AlB₂P₃ (P3m1, no. 156), under 8 GPa pressure by PBE0-1/3 => theoretical E_gap 1.69 eV
Cs4Cu3Ag (Pmm2), +2% biaxial strain in the (001) plane by PET-OMat-S (machine-learned potential) (remark: without LO-TO splitting) => top zone-centre optical mode 172 1/cm
MoN₂ (P6₃/mmc, no. 194), under uniaxial strain of +0.8% in the [1-100] direction by RS-DDH => theoretical E_gap 1.40 eV
Zn₅S₃Te₂ (C2, no. 5), under uniaxial strain of +3% in the [010] direction by PBEsol => lowest Γ-point phonon frequency excluding acoustic modes (imaginary reported as negative) 72.57 1/cm
MgZn₂S₂Se (P3m1, no. 156) by evGW0@r2SCAN => theoretical minimum direct band gap 3.334 eV
Zn₅STe₄ (R3m, no. 160), +2.25% shear, axes [11-20] and [0001] by HSE06 => theoretical minimum direct band gap 1.460 eV, elastic strain energy 0.955 meV atom⁻¹, τ 0.501 GPa
ScIn₂S₄Br (C2/m, no. 12), at the lattice parameters of ScBi₂S₄Br by r2SCAN => lowest Γ-point phonon frequency excluding acoustic modes (imaginary reported as negative) -121.2 1/cm
MnFe₂Al₃ (P4/mmm, no. 123) by PET-OMat-S (machine-learned potential) => bulk elastic modulus 155 GPa
In₅Al₂Sb₃As₄ (R3m, no. 160) by PET-OMAD-S (machine-learned potential) => G_Hill 23.44 GPa, modulus of elasticity (Hill average) 60.82 GPa, elastic stiffness c11 85.02 GPa, elastic stiffness c12 33.80 GPa, elastic stiffness c13 29.16 GPa, elastic stiffness c33 95.78 GPa
Ta5Ru (P4/mmm) by LDA+SOC (remark: doubtful: it includes the strain energy of another functional's geometry) => formation energy -0.15 eV per atom
ScZrTe (P4/nmm) by HSE06 => density of states N(E) averaged over approximately E_F ± 0.2 eV 0.522 states/eV per atom
LaCuIn₃ (Fmm2, no. 42) by r2SCAN => atomic volume 23.9 Å³/atom